compound	space group	system	functional	remark	result
monoclinic hafnia	P2<sub>1</sub>/c	Ir interstitial (Ir<sub>i</sub>), charge +2, spin 1/2, about Ci symmetry, nucleus: Hf with 7 O at 2.02 to 2.29 Å, 4.73 Å from the atom with the most spin, mean of 2 alike	hybrid DFT (HSE06)	-	Voronoi atomic spin population ρ 0.006 electrons; p-orbital spin population in the atom's PAW sphere 0.001 electrons; d contribution to the site's PAW-sphere spin magnetisation 0.006 electrons
4H-silicon carbide	-	Pd-for-Si substitution (Pd<sub>Si</sub>), 4H polytype, charge 0, spin 1, on the hexagonal site of Si, about Cs symmetry, nucleus: Si with 4 C at 1.85 to 1.90 Å, 3.11 Å from the atom with the most spin, mean of 2 alike	hybrid DFT (HSE06)	the ground state is unsure	Voronoi atomic spin population ρ 0.015 electrons; site-projected net spin of s character (PAW sphere) -0.002 electrons; p-orbital spin population in the atom's PAW sphere -0.004 electrons; d contribution to the site's PAW-sphere spin magnetisation 0.009 electrons